DFT results

Compound, Case, Functional, Remark, Bond dissociation energy at 0 K [eV]
gas-phase dissociation IrCp(NH3) → IrCp + NH3, -, B2GP-PLYP-D3(BJ)//ωB97X-D3(BJ), not checked against measurements, 1.64
gas-phase dissociation AuMe2 → AuMe + CH3, -, PBE0-D3(BJ)//ωB97X-D3(BJ), not checked against measurements, 1.12
loss of OH from Mo(OH)₄ to give Mo(OH)₃ in the gas phase, -, B2GP-PLYP-D3(BJ)//ωB97X-D3(BJ), not checked against measurements, 3.62
loss of NO from Fe(CO)₂(NO)₂ to give Fe(CO)₂(NO) in the gas phase, -, r²SCAN-D4//ωB97X-D3(BJ), not checked against measurements, 2.56
gas-phase dissociation PhNHMe → Ph + NHMe, parent molecule: N-methylaniline, CCSD(T)//ωB97X-D3(BJ), not checked against measurements, 4.27
Br atom loss from gaseous PtBr₂ to form PtBr, -, PBE0-D3(BJ)//ωB97X-D3(BJ), not checked against measurements, 3.19
Br atom loss from gaseous RuBr₂(CO) to form RuBr(CO), -, ωB97M-V//ωB97X-D3(BJ), not checked against measurements; a ground state's spin is unsure, 2.82
gas-phase dissociation AsH2(NEtMe) → AsH(NEtMe) + H, -, r²SCAN-D4//ωB97X-D3(BJ), not checked against measurements, 2.71
gas-phase dissociation Si(NHSiMe3) → Si + NHSiMe3, -, r²SCAN-D4//ωB97X-D3(BJ), not checked against measurements, 4.48
the gas-phase dissociation AsH(tBu) → As(tBu) + H, -, PBE0-D3(BJ)//ωB97X-D3(BJ), not checked against measurements, 2.85
the gas-phase dissociation TaCl5(PMe3) → TaCl5 + PMe3, -, r²SCAN-D4//ωB97X-D3(BJ), not checked against measurements, 1.37
gas-phase dissociation Ge(O)Me → GeO + CH3, -, r²SCAN-D4//ωB97X-D3(BJ), not checked against measurements, 0.62
gas-phase dissociation AlMe2(NEt2) → AlMe(NEt2) + CH3, -, B2GP-PLYP-D3(BJ)//ωB97X-D3(BJ), not checked against measurements, 3.50
Sb–O bond in gas-phase SbO, -, B2GP-PLYP-D3(BJ)//ωB97X-D3(BJ), not checked against measurements, 4.26
Br atom loss from gaseous GeFBr to form GeF, -, B2GP-PLYP-D3(BJ)//ωB97X-D3(BJ), not checked against measurements, 3.60
gas-phase dissociation Si(nPr)Cl3 → SiCl3 + nPr, -, ωB97M-V//ωB97X-D3(BJ), not checked against measurements, 3.95